[DFT-HSE06] CsRbAuP (No. 40): shear modulus (Hill average) = 5.46 GPa, Young's modulus (Hill average) = 14.90 GPa, Poisson's ratio (Hill average) = 0.364, longitudinal speed of sound in a polycrystal = 2.160 km/s, transverse speed of sound in a polycrystal = 1.000 km/s, elastic Debye temperature = 103.6 K